| Crystal | Case | Theory | Remark | ¹⁷⁷Hf HFC principal value A$_{ii}$ (lowest in magnitude) [MHz] | Intermediate-magnitude principal value of the ¹⁷⁷Hf hyperfine tensor [MHz] | ¹⁷⁷Hf A-tensor eigenvalue of largest magnitude [MHz] |
|---|---|---|---|---|---|---|
| monoclinic HfO$_{2}$ | O$_{i}$–H$_{i}$ center, charge 0, spin 1/2, about C1 symmetry, nucleus: Hf with 7 O at 2.03 to 2.26 Å, 2.19 Å from the atom with the most spin | DFT-HSE06 | this charge is never the stable one; the isotropic part lacks core polarization | -12.5 | -13.1 | -14.8 |